r2SCAN run on As₂BiNi₂Sb (space group P2₁, monoclinic) finished: mean distance from As to its 3 nearest neighbours = 2.423 Å